DFT results

- InAl$_3$PAs$_3$ (Pmm2, #25): PET-MAD-S 1.6 (machine-learned potential) average volume per atom 24 Å3/atom
- body-centered cubic metallic lead: PET-OMAD-S (machine-learned potential) structural energy difference ΔE relative to the fcc phase 37.41 meV per atom